Calculated properties

Formula  Symmetry  System  Method  Remark  Result
trigonal ordered Cd0.5Hg0.5Se  #156  (11-20) surface, 4.4 Å thick film  DFT-PBE  -  ionization energy 5.7 eV
tetragonal Mn2Sb  #129  (100) surface, 3.9 Å thick film  DFT-PBEsol  not the ground state  N(E) within ~0.2 eV of EF 0.955 states/eV per atom; spin polarization P close to the Fermi level -24.69 %; largest single-site spin moment (m_max) 3.313 μ_B
orthorhombic GeSc2Se2Te2  #22  -  PET-OMat-S (machine-learned potential)  -  average volume per atom 27 Å^3/atom
α-PtTi  -  (001) surface, 14.5 Å thick film  EAM (force field)  -  surface energy per unit area 1.6 J/m^2
diamond-cubic Ge  #227  (001) surface, hydrogen-terminated film, 13.0 Å thick  DFT-PBE  -  calculated VBM–CBM gap 0.7 eV
orthorhombic ordered Hf0.25Zr0.75O2  #25  V_O⁰ (site 5 of 6), 24-atom host supercell  HSE06@PBE  -  calculated maximum bandgap in the neighbourhood of the Fermi energy 3.492 eV; calculated gap between the highest occupied and lowest unoccupied levels 1.822 eV
Al3InGa2As6  P1  -  LAK  -  directionally averaged hole effective mass (harmonic mean) 0.226 m0
trigonal ZnSiN2  #156  C_N (next to 1 Si), on 1 of 18 sublattice sites  PBEsol+D3(BJ)  doubtful: the moment doesn't fit the electron count, so bands are partly filled on this k-mesh  net μ_spin per cell 0.765 μ_B; largest single-site spin moment (m_max) 0.110 μ_B